Calculations on a (001)-oriented B20 RuSi surface (11.8 Å thin film) with DFT (PBE) yield a work function Φ of 4.65 eV. Calculations on a (111)-oriented L12 AuCu3 surface in Pm-3m, no. 221 (6.4 Å thin film) with WC (remark: doubtful: the k-mesh, or the interpolation on it, may be too coarse) yield a work function Φ of 5.15 eV.